| Crystal | Space group | System | Functional | Remark | Si-29 contact hyperfine constant [MHz] | b(²⁹Si) (A∥ = a + 2b) [MHz] |
|---|---|---|---|---|---|---|
| Si | - | complex formed by F in an interstitial position and a substitutional S impurity (F_i–S_Si), charge 0, spin 1/2, about Cs symmetry, nucleus: Si with 1 S at 2.31 Å and 3 Si at 2.33 to 2.36 Å, 3.96 Å from the atom with the most spin | HSE | probably depends on the cell's size; sensitive to the k-mesh; the isotropic part lacks core polarization | -7.23 | -5.57 |
| 4H-SiC | P63mc, #186 | complex formed by a C vacancy and substitutional Ga on the Si site (VC–GaSi), 4H polytype, charge 0, spin 1/2, on the hexagonal site of Si and the quasi-cubic site of C, about Cs symmetry, nucleus: Si with 4 C at 1.88 to 1.91 Å, 3.05 Å from the atom with the most spin | DD-PBE0 on HSE06 geometries | the isotropic part lacks core polarization | -21.0 | -2.51 |